At the TPSS level, VHf3S4Te4 (P3m1) shows a density of states N(E) averaged over approximately EF ± 0.4 eV of 0.386 states/eV per atom, a spin polarisation near the Fermi level of 37.08 % and a maximum spin magnetic moment on a single atom of 1.379 μ_B.
According to PBEsol, URh₂Si₂ (I4/mmm) (+1.2% isotropic strain within the (110) plane) has a density of states N(E) averaged over approximately EF ± 0.4 eV of 1.489 states/eV per atom, a maximum spin magnetic moment on a single atom of 1.678 μ_B, an E_strained − E_unstrained of 6.239 meV atom⁻¹ and an avg. in-plane stress (+ = tension) of 4.951 GPa. In experiments on unstrained URh2Si2 (ThCr2Si2 type, I4/mmm), the ordered moment is 1.95 μB (for U).
At the r2SCAN level, Cu₂ZnGaTe₄ (Aem2) shows a density of states N(E) averaged over approximately EF ± 0.4 eV of 0.380 states/eV per atom and an energy difference ΔE with respect to the I4̄2m ordered configuration of 10.40 meV atom⁻¹.
At the rMS-RPBEl level, Ag₂PdAuSn₂ (P4/nmm) shows a density of states N(E) averaged over approximately EF ± 0.4 eV of 0.323 states/eV per atom.
At the PBEsol level, MnIr₄CuGe₂ (P4/mmm) (remark: not the ground state) shows a density of states N(E) averaged over approximately EF ± 0.4 eV of 0.452 states/eV per atom and a maximum spin magnetic moment on a single atom of 3.512 μ_B.
According to vdW-DF-cx, Ge₅Te₇ (C2/m) (using the Ge₅Se₇ cell parameters) (remark: doubtful) has a density of states N(E) averaged over approximately EF ± 0.4 eV of 0.459 states/eV per atom.
At the HISS level, Mn₃FeCo₂Ni₆ (Pmm2) (under biaxial strain of +2% in the (001) plane, other dimensions fixed) shows a density of states N(E) averaged over approximately EF ± 0.4 eV of 0.408 states/eV per atom, a spin polarisation near the Fermi level of -56.01 % and a maximum spin magnetic moment on a single atom of 3.955 μ_B.
According to optPBE-vdW, Ti₂NbNi₃Cu₃Al₃ (Imm2) (P = 15 GPa) has a density of states N(E) averaged over approximately EF ± 0.4 eV of 0.353 states/eV per atom.
At the PBEsol level, HfCoGe (Pnma) (+1.2% isotropic strain within the (001) plane) (remark: doubtful: the average over energy may be far from the value at the Fermi level itself, and can even change the other way) shows a density of states N(E) averaged over approximately EF ± 0.4 eV of 0.700 states/eV per atom.
According to SCAN+rVV10, NiPt₃Si₈ (Pm3̄m) has a density of states N(E) averaged over approximately EF ± 0.4 eV of 0.258 states/eV per atom.
At the rVV10 level, W₃TaS₆Se₂ (P3m1) shows a density of states N(E) averaged over approximately EF ± 0.4 eV of 0.194 states/eV per atom, a G_VRH of 33.56 GPa, a Young's modulus E in the Hill approximation of 84.13 GPa, an elastic tensor component C11 of 200.0 GPa, an elastic tensor component C12 of 53.71 GPa and an elastic tensor component C13 of 12.24 GPa.
At the r²SCAN+rVV10 level, TaVTi₂Se₈ (P1̄) shows a density of states N(E) averaged over approximately EF ± 0.4 eV of 0.398 states/eV per atom, a spin polarisation near the Fermi level of 51.87 % and a maximum spin magnetic moment on a single atom of 1.723 μ_B.
At the r²SCAN+SOC level, Y₄Si₅Ge₃ (C2) (using the Y₄Sn₃Si₅ cell parameters) shows a density of states N(E) averaged over approximately EF ± 0.4 eV of 0.403 states/eV per atom.
At the SCAN level, NbTa3C2 (C2/m) shows a density of states N(E) averaged over approximately EF ± 0.4 eV of 0.282 states/eV per atom.
At the r2SCAN level, TiTa₃C₂ (C2/m) shows a density of states N(E) averaged over approximately EF ± 0.4 eV of 0.509 states/eV per atom.
According to r2SCAN, Rh6PdCu (C2/m) has a density of states N(E) averaged over approximately EF ± 0.4 eV of 1.290 states/eV per atom.